- CsCdP in P63/mmc: HSE06 magnetic moment 0.0 μB/atom
- cubic intermetallic Co13Ni16 in No. 217: r²SCAN magnetic moment 1.2 μB/atom